DFT results

DFT (r2SCAN) gives N on O's site in a stack of monoclinic HfO2(010) between TiN(001) electrodes with 7.5 more O per nm² (10.0 Å from the electrode's outer plane at interface 1, in the monoclinic HfO2, at a site bonded to 3 Hf, 9.4×10¹³ per cm²) (remark: one site in one model) an equilibrium defect charge state at the electrode's Fermi level of -1 e, an electrons donated by the defect to the electrode (Bader) of -0.35, a Bader charge of the N atom of -1.67 e and a d(N–Hf), shortest bond of the N atom of 1.97 Å.

LAK gives the C_O defect in a Mo(110)/m-HfO2(010)/Mo(110) MIM structure with 5.6 additional O atoms per nm² (10.0 Å from the electrode's outer plane at interface 1, in the monoclinic HfO2, at a site bonded to 3 Hf, 9.4×10¹³ per cm²) (remark: one site in one model) an equilibrium defect charge state at the electrode's Fermi level of -2 e, an electrons donated by the defect to the electrode (Bader) of -0.79 and a Bader charge of the C atom of -1.88 e.

DFT (r2SCAN) gives an O vacancy in an Mo(110)/amorphous SiO2/Mo(110) stack with 1.8 more O per nm² (9.2 Å from the electrode's outer plane at interface 1, in the amorphous SiO2, at a site bonded to 2 Si, 8.9×10¹³ per cm²) (remark: one site in one model) an equilibrium defect charge state at the electrode's Fermi level of 0.00 e, an electrons donated by the defect to the electrode (Bader) of -0.01 and a minimum Si–Si separation across the vacancy of 2.69 Å.

DFT (r2SCAN) predicts that an O vacancy in a stack of monoclinic ZrO2(010) between TiN(001) electrodes (7.2 Å from the electrode's outer plane at interface 1, in the monoclinic ZrO2, at a site bonded to 3 Zr, 9.2×10¹³ per cm²) (remark: one site in one model) has an equilibrium defect charge state at the electrode's Fermi level of 0.00 e, an electrons donated by the defect to the electrode (Bader) of 0.07 and a minimum Zr–Zr separation across the vacancy of 3.27 Å.

DFT (r2SCAN) gives an extra O atom at an interstitial site in a stack of monoclinic HfO2(001) between TaN(001) electrodes (7.5 Å from the electrode's outer plane at interface 1, in the monoclinic HfO2, 7.5×10¹³ per cm²) (remark: one site in one model; the defect moves or rebonds away from this site) an equilibrium defect charge state at the electrode's Fermi level of 0.00 e, an electrons donated by the defect to the electrode (Bader) of 0.01, a Bader charge of the O atom of -1.36 e and a d(O–Hf), shortest bond of the O atom of 2.05 Å.

LAK gives a V_O defect in the TiN(001)–a-Al2O3–TiN(001) sandwich (6.8 Å from the electrode's outer plane at interface 2, in the amorphous Al2O3, at a site bonded to 3 Al, 8.6×10¹³ per cm²) (remark: one site in one model) an equilibrium defect charge state at the electrode's Fermi level of 0.00 e.

DFT (r2SCAN) gives an O vacancy in a stack of monoclinic HfO2(010) sandwiched between W(110) electrodes (7.0 Å from the electrode's outer plane at interface 2, in the monoclinic HfO2, at a site bonded to 3 Hf, 9.4×10¹³ per cm²) (remark: one site in one model; another charge is nearly as low) an equilibrium defect charge state at the electrode's Fermi level of 0.00 e, an electrons donated by the defect to the electrode (Bader) of 0.06 and a minimum Hf–Hf separation across the vacancy of 3.26 Å.

hybrid DFT (HSE06) gives Al in place of Hf in a stack of (001) monoclinic HfO2 between (001) TaC electrodes (8.7 Å from the electrode's outer plane at interface 1, in the monoclinic HfO2, at a site bonded to 7 O, 7.5×10¹³ per cm²) (remark: one site in one model) an equilibrium defect charge state at the electrode's Fermi level of -1 e, an electrons donated by the defect to the electrode (Bader) of -0.38, a d(Al–O), shortest bond of the Al atom of 1.84 Å and a Bader charge of the Al atom of 2.59 e.

hybrid DFT (HSE06) predicts that an O vacancy in a stack of monoclinic HfO2(001) sandwiched between Ti3AlC(001) electrodes (6.9 Å from the electrode's outer plane at interface 1, in the monoclinic HfO2, at a site bonded to 4 Hf, 7.5×10¹³ per cm²) (remark: one site in one model; includes a false magnetism of the electrode) has an equilibrium defect charge state at the electrode's Fermi level of 0.00 e, an electrons donated by the defect to the electrode (Bader) of 0.02 and a minimum Hf–Hf separation across the vacancy of 3.39 Å.

LAK predicts that O vacancy (V_O) in an MIM stack of amorphous SiO2 with Pt(111) electrodes (5.8 Å from the electrode's outer plane at interface 1, in the amorphous SiO2, at a site bonded to 2 Si, 9.9×10¹³ per cm²) (remark: one site in one model; run without spin) has an equilibrium defect charge state at the electrode's Fermi level of 0.00 e and an electrons donated by the defect to the electrode (Bader) of -0.04.

hybrid DFT (HSE06) gives N_O in the Ru(0001)/a-HfO2/Ru(0001) stack (9.3 Å from the electrode's outer plane at interface 1, in the amorphous HfO2, at a site bonded to 3 Hf, 10.5×10¹³ per cm²) (remark: one site in one model; includes a false magnetism of the electrode) an equilibrium defect charge state at the electrode's Fermi level of -1 e, an electrons donated by the defect to the electrode (Bader) of -0.42, a d(N–Hf), shortest bond of the N atom of 1.96 Å and a Bader charge of the N atom of -1.70 e.

LAK predicts that an O vacancy in an Ru(0001)/amorphous SiO2/Ru(0001) stack with 1.1 more O per nm² (8.3 Å from the electrode's outer plane at interface 1, in the amorphous SiO2, at a site bonded to 2 Si, 10.5×10¹³ per cm²) (remark: one site in one model) has an equilibrium defect charge state at the electrode's Fermi level of 0.00 e and an electrons donated by the defect to the electrode (Bader) of 0.00.

hybrid DFT (HSE06) gives vacant O site in a stack of non-crystalline Al2O3 between TaN(001) contacts with 4.8×10¹⁴ more O atoms per cm² (7.8 Å from the electrode's outer plane at interface 1, in the amorphous Al2O3, at a site bonded to 3 Al, 8.0×10¹³ per cm²) (remark: one site in one model) an equilibrium defect charge state at the electrode's Fermi level of 2 e, an electrons donated by the defect to the electrode (Bader) of 0.87 and a minimum Al–Al separation across the vacancy of 3.35 Å.

DFT (r2SCAN) gives a V_O defect in the TiN(001)–a-Ta2O5–TiN(001) sandwich (7.4 Å from the electrode's outer plane at interface 1, in the amorphous Ta2O5, at a site bonded to 2 Ta, 8.6×10¹³ per cm²) (remark: one site in one model; the oxide holds a little charge at the Fermi level) an equilibrium defect charge state at the electrode's Fermi level of 0.00 e.

LAK gives interstitial O in a stack of amorphous HfO2 and amorphous SiO2 between TiN(001) electrodes with 1.7 more O per nm² (10.5 Å from the electrode's outer plane at interface 1 (with the amorphous HfO2) and 1.7 Å from the boundary between the oxides, in the amorphous HfO2, 8.6×10¹³ per cm²) (remark: one site in one model; the defect moves or rebonds away from this site; the charge is unsure) an equilibrium defect charge state at the electrode's Fermi level of -2 e.